Calculated properties

## CaPb2NAs (space group P4/mmm)
r²SCAN results
density of states within about 0.2 eV of the Fermi level: 0.363 states/eV per atom

## Sc4Se (space group Cmce)
WC results
density of states within about 0.2 eV of the Fermi level: 1.405 states/eV per atom